[HSE06 + Boltzmann transport with a constant mean free path] orthorhombic hafnium copper germanide (Hf₂CuGe₄) [No. 63], r2SCAN structure, axes c < a < b (remark: the same calculation in r2SCAN missed its lab check; a component's sign depends on the scattering that is assumed; so anisotropic that a polycrystal's value can lie far from the mean): ordinary weak-field Hall coefficient at 295 K (negative if electron-like) (field along a) = 11.4 ×10⁻¹⁰ m³/C, ordinary weak-field Hall coefficient at 295 K (negative if electron-like) (field along b) = 2.35 ×10⁻¹⁰ m³/C, ordinary weak-field Hall coefficient at 295 K (negative if electron-like) (field along c) = 10.9 ×10⁻¹⁰ m³/C, ordinary weak-field Hall coefficient at 295 K (negative if electron-like) (averaged over directions) = 8.22 ×10⁻¹⁰ m³/C
[PBEsol + Boltzmann transport with a constant relaxation time] cubic Mg-Ni-Ga compound Mg₃Ni₂Ga [No. 227], r2SCAN structure (remark: the same calculation in r2SCAN missed its lab check on Hall coefficients for a constant mean free path): ordinary weak-field Hall coefficient at 295 K (negative if electron-like) = -0.273 ×10⁻¹⁰ m³/C